First-principles data

r2SCAN+rVV10 gives O2Th in #189 a net spin moment of 0.0 Bohr magnetons per atom. r2SCAN+U predicts that F6Fe2Na in #7 has a net spin moment of 0.1 Bohr magnetons per atom. r²SCAN gives As2Co2K in #139 a shear elastic modulus of 36 GPa and a Young's modulus of elasticity of 87 GPa. r²SCAN gives FeGeRhRu in #216 a largest atom-resolved magnetic moment of 3.32 μ_B, a saturation magnetic polarisation Js of 1.01 T, a magnitude of the spin polarization at the Fermi level of 43 % and an E(lowest non-FM order) − E(FM) of 146.6 meV per magnetic atom.